First-principles data

Compound  Space group  Functional  λ⟨ω²⟩ [meV²]  ω<sub>ln</sub> [meV]
MgZn2-type Cd<sub>2</sub>Yb  -  PBEsol  21  8.8
rhombohedral Al<sub>7</sub>Ag<sub>2</sub>Y<sub>3</sub>  R-3m, #166  PBEsol  130  18.9